Ba2Ni2Ge2N [C2/m] by r2SCAN -> reflectance (450 nm) 41 %, reflectance (550 nm) 45 %, reflectance (633 nm) 47 %, reflectance (650 nm) 48 %